Calculated properties

| Compound | Symmetry | Case | Method | Result |
|---|---|---|---|---|
| WSe2 | - | vanadium on the tungsten site in a sheet, on 1 of 12 sublattice sites | DFT (PBEsol) | work function Φ 5.2 eV |
| orthorhombic Al5PAs3Sb | No. 44 | - | DFT (PBEsol) | electron effective mass 0.20 m_e |